First-principles data

We ran PBE on MgZr2H6 (space group R-3m) and found that its density is 4.34 g/cm³, its energy above competing phases is -22 meV/atom, its cohesive energy is 3.52 eV/atom and its states at Fermi level is 0.14 per eV per atom.
We ran r2SCAN on tetragonal Os2Be2Si (space group I4/mmm) and found that its density is 12.41 g/cm³, its energy above competing phases is 336 meV/atom, its cohesive energy is 5.78 eV/atom and its states at Fermi level is 0.86 per eV per atom.
When orthorhombic ZrRuAl (space group Cmcm) is calculated with r2SCAN, the density is 7.30 g/cm³, the energy above competing phases is 75 meV/atom, the cohesive energy is 5.84 eV/atom and the states at Fermi level is 0.73 per eV per atom.
When monoclinic Ti2NbMo2Sb4 (space group C2/m) is calculated with r2SCAN, the density is 7.80 g/cm³, the energy above competing phases is 63 meV/atom, the cohesive energy is 4.43 eV/atom and the states at Fermi level is 0.63 per eV per atom.
We ran r2SCAN on orthorhombic NaNiMn2O6 (space group Cmcm) and found that its density is 4.02 g/cm³ and its cohesive energy is 4.74 eV/atom.
We ran r2SCAN on orthorhombic Mo3B2C (space group Cmmm) and found that its density is 8.52 g/cm³, its energy above competing phases is 58 meV/atom, its cohesive energy is 6.49 eV/atom and its states at Fermi level is 0.43 per eV per atom.
When tetragonal MnCu3Ge (space group P4/nmm) is calculated with PBE, the density is 7.82 g/cm³, the energy above competing phases is 135 meV/atom, the cohesive energy is 3.55 eV/atom and the states at Fermi level is 0.45 per eV per atom.
When tetragonal LuMn2B2 (space group I4/mmm) (spin-paired calculation) is calculated with r2SCAN, the density is 9.33 g/cm³, the cohesive energy is 4.90 eV/atom and the states at Fermi level is 1.095 per eV per atom.
We ran PBE on orthorhombic VNiAs (space group Pnma) and found that its density is 7.80 g/cm³, its energy above competing phases is -7 meV/atom, its cohesive energy is 4.77 eV/atom and its states at Fermi level is 0.48 per eV per atom.
As measured, LuSBr (Pmmn) has a density of 5.67 g/cm³ (FeOCl type, X-ray density). When LuSBr (space group Pmmn) is calculated with rev-vdW-DF2, the density is 5.72 g/cm³ and the energy above competing phases is -14 meV/atom.
When orthorhombic Tl2Be3S4 (space group C222) is calculated with r2SCAN+rVV10, the density is 5.51 g/cm³, the energy above competing phases is 94 meV/atom and the cohesive energy is 4.06 eV/atom.
Measurements on Bi2MoO6 (Pca21) find a density of 8.26 g/cm³ (γ, koechlinite, pycnometry). When koechlinite (Bi2MoO6) is calculated with r2SCAN, the density is 8.07 g/cm³, the energy above competing phases is -19 meV/atom and the cohesive energy is 4.77 eV/atom.
When orthorhombic Gd2SnSe4 (space group Fdd2) is calculated with r2SCAN, the density is 6.09 g/cm³, the energy above competing phases is 93 meV/atom and the cohesive energy is 4.63 eV/atom.
Measurements on LiNiO2 (rhombohedral CsCl2I type, R-3m) find a density of 4.81 g/cm³. When monoclinic LiNiO2 (lithium nickel oxide) (space group P2/c) is calculated with r2SCAN, the density is 4.87 g/cm³, the energy above competing phases is 3 meV/atom and the cohesive energy is 4.53 eV/atom.
Experiment gives KSbS2 (C2/c) a density of 3.19 g/cm³ (direct density measurement). When monoclinic KSbS2 (space group Cc) is calculated with r2SCAN+rVV10, the density is 3.14 g/cm³, the energy above competing phases is 27 meV/atom and the cohesive energy is 3.31 eV/atom.
When Ag3CrO4F (space group P-43m) is calculated with r2SCAN, the density is 5.97 g/cm³, the energy above competing phases is 9 meV/atom and the cohesive energy is 3.86 eV/atom.
We ran r2SCAN on triclinic K2Li2SiO4 (space group P-1) and found that its density is 2.59 g/cm³, its energy above competing phases is -2 meV/atom and its cohesive energy is 4.74 eV/atom.
We ran r2SCAN on trigonal MgAl2S4 (magnesium thioaluminate) (space group P3m1) (spin-paired calculation) and found that its density is 2.41 g/cm³ and its cohesive energy is 4.31 eV/atom.
We ran r2SCAN on cubic Li2MgBi (space group F-43m) and found that its density is 4.59 g/cm³, its energy above competing phases is 216 meV/atom and its states at Fermi level is 0.28 per eV per atom.
We ran r2SCAN on orthorhombic Mn3CoNi2As3 (space group Imm2) and found that its density is 7.19 g/cm³, its energy above competing phases is 31 meV/atom, its cohesive energy is 3.95 eV/atom and its states at Fermi level is 0.36 per eV per atom.
When tavorite-type Fe(SO4)(OH) (space group C2/c) is calculated with r2SCAN, the density is 3.21 g/cm³, the energy above competing phases is -7 meV/atom and the cohesive energy is 4.47 eV/atom.
When V2GaN MAX phase (spin-paired calculation) is calculated with r2SCAN, the density is 6.69 g/cm³, the cohesive energy is 5.10 eV/atom and the states at Fermi level is 0.756 per eV per atom.
We ran r2SCAN+rVV10 on Tl4BaSnTe4 (space group R-3m) and found that its density is 7.18 g/cm³, its energy above competing phases is 44 meV/atom and its cohesive energy is 3.16 eV/atom.
When Pt5HgP (space group P4/mmm) is calculated with r2SCAN, the density is 18.00 g/cm³, the energy above competing phases is -5 meV/atom, the cohesive energy is 4.86 eV/atom and the states at Fermi level is 0.39 per eV per atom.
When rhombohedral Na5Pu3O12 (space group R3) is calculated with r2SCAN, the density is 6.23 g/cm³, the energy above competing phases is 15 meV/atom and the cohesive energy is 4.88 eV/atom.
When cubic Ho4OsAg3 (space group Im-3m) is calculated with r2SCAN, the density is 11.17 g/cm³, the energy above competing phases is 58 meV/atom and the states at Fermi level is 0.72 per eV per atom.
When trigonal Cs2PtC2 (space group P-3m1) is calculated with PBE, the density is 5.35 g/cm³, the energy above competing phases is -36 meV/atom and the cohesive energy is 4.62 eV/atom.
When LuOF (space group Pnma) is calculated with r2SCAN+rVV10, the density is 10.12 g/cm³, the energy above competing phases is 37 meV/atom and the cohesive energy is 6.94 eV/atom.
When LiAgV2O6 (space group C2) (no spin) is calculated with r2SCAN, the density is 3.89 g/cm³ and the cohesive energy is 5.27 eV/atom.
We ran r2SCAN+rVV10 on trigonal Mg2Al2SbSe5 (space group P-3m1) and found that its density is 4.19 g/cm³, its energy above competing phases is 31 meV/atom and its cohesive energy is 3.81 eV/atom.
We ran PBE on TbMg9 (space group R-3m) and found that its density is 2.65 g/cm³, its energy above competing phases is 19 meV/atom and its states at Fermi level is 0.49 per eV per atom.
We ran r2SCAN on cubic perovskite CsCaF3 (space group Pm-3m) and found that its density is 4.14 g/cm³, its energy above competing phases is -22 meV/atom and its cohesive energy is 4.82 eV/atom.